| compound | space group | case | functional | remark | result |
|---|---|---|---|---|---|
| Gd2IrO6 | P321 | - | DFT (r2SCAN) | - | highest magnetic moment on any atom 6.86 Bohr magnetons; μ_0M_s 0.00 T; min(E_non-FM) − E_FM -15 meV per magnetic atom |
| Hf₂₃In₁₂ | P-62m | nonmagnetic calculation | DFT (r2SCAN) | - | enthalpy of formation -0.1 eV atom⁻¹ |
| RbK3AcBi3S8 | R32 | no spin | r²SCAN+rVV10 | - | enthalpy of formation -1.2 eV atom⁻¹ |
| BaTmCuS3 | Cmcm | - | hybrid DFT (HSE06) | 4f levels left out | calculated smallest direct band-gap energy E_g,dir 2.33 eV; calculated electronic band gap E_g with SOC included 2.07 eV |
| Zr₂O₃(TeO₃) | P2₁ | - | DFT (r2SCAN) | - | high-frequency dielectric constant ε_∞ (r2SCAN) 4.97 |
| MgZrAs₂ | P6₃mc | (10-10) facet | DFT (r2SCAN) | - | γ_surf 0.9 J m⁻² |
| Hf₈C₂O | C2/m | (110) facet | DFT (r2SCAN) | - | WF 3.5 eV |
| Sr₄Ca₂Hf₃O₁₀S₂ | P2₁/c | - | hybrid DFT (HSE06) | - | calculated smallest direct band-gap energy E_g,dir 4.06 eV |
| Ta₂CSeS | P3m1 | - | r²SCAN+rVV10 | - | shear modulus of elasticity 57 GPa; E 137 GPa |
| FeNiAl₂ | Fm-3m | (110) facet | DFT (r2SCAN) | - | WF 4.8 eV |
| Mg₁₁GaSe₈S₄ | P1 | (001) facet | DFT (r2SCAN) | - | γ_surf 0.6 J m⁻² |
| Sc₂Ga₄O₉ | P6₃cm | - | DFT (r2SCAN) | - | calculated bandgap energy 3.4 eV |